Computed values

amorphous oxide with a metal composition of In:Ga:Zn = 1:2:1, O atom (of a hydroxyl; neighbours Ga at 1.93 Å (which has 5 O), In at 2.33 Å (4 O); H at 0.975 Å; 0.98 Å from the defect) at interstitial H (charge -1; as a hydroxyl; nearest metals Ga at 2.5 Å, Ga at 2.6 Å, Zn at 2.6 Å, In at 2.8 Å and Ga at 2.8 Å) by r²SCAN (remark: such values missed their lab check; a learned potential made the glass; it may ionize in a larger cell; metals trap two of the electrons, and in HSE06 such forms are almost never as stable as charge +1) => quadrupole coupling C_Q of ¹⁷O -6.08 MHz, field-gradient asymmetry η 0.49
amorphous In-Ga mixed oxide with a molar In-to-Ga ratio of 3:1, O atom (bonded to 3 In; 3.07 Å from the defect) (the higher in coupling of 2 such) at interstitial H (charge -1; as H on metal; nearest metals In at 1.9 Å, In at 2.0 Å, Ga at 3.0 Å, In at 3.1 Å and In at 3.4 Å) by LAK on r²SCAN geometries (remark: such values missed their lab check; a learned potential made the glass; usually not the lowest form at this charge; includes a lasting rearrangement of the glass) => quadrupole coupling C_Q of ¹⁷O 5.08 MHz
low-density a-InGaZnO4 model with ρ = 5.24 g·cm⁻³, O atom (bonded to 1 In and 2 Zn at 1.92 to 2.04 Å), quenched structure 4, no defects by r²SCAN with semicore states (remark: such values missed their lab check; a learned potential made the glass; the sign means little, as η is near 1) => quadrupole coupling C_Q of ¹⁷O 3.52 MHz
amorphous oxide with a metal composition of In:Ga:Zn = 2:1:2, O atom (bonded to 1 In, 1 Ga and 1 Zn at 1.84 to 2.19 Å), quenched structure 1, no defects by r²SCAN (remark: such values missed their lab check; a learned potential made the glass) => quadrupole coupling C_Q of ¹⁷O -4.02 MHz, field-gradient asymmetry η 0.60